rhombohedral barium bismuthate(11-20) slab, 12.4 Å thick layer by r2SCAN meta-GGA => ionization potential 5.02 eV
Zr2TiN2(100) slab (C2/m, No. 12), 9.2 Å thick layer by HSE06 hybrid DFT => work function 2.67 eV